## Na2ThF6 (P-31m), neutral F vacancy defect, 27-atom cell, from the pure elements
LDA results
remark: doubtful: it includes the strain energy of another functional's geometry
defect formation enthalpy ΔH<sub>f</sub>: 6.8 eV

## ZrPtSe2Te2 (P3m1), neutral Se vacancy (site 3 of 4), 36-atom cell, from the pure elements
PET-OMat-S (machine-learned potential) results
remark: doubtful: it includes the strain energy of another functional's geometry
defect formation enthalpy ΔH<sub>f</sub>: 2.7 eV

## AlSCl (P21/m), neutral Al vacancy, 48-atom cell, from the pure elements
LDA results
remark: doubtful: it includes the strain energy of another functional's geometry
defect formation enthalpy ΔH<sub>f</sub>: 5.7 eV

## Ag9Cu3Sn4 (Pm), neutral Ag vacancy (site 2 of 9), 32-atom cell, from the pure elements
r2SCAN results
defect formation enthalpy ΔH<sub>f</sub>: 0.4 eV